Calculated properties

## monoclinic Ca4GeN4 (P2_1/c, no. 14)
DFT-r2SCAN results
net magnetization: 0.00 μB/atom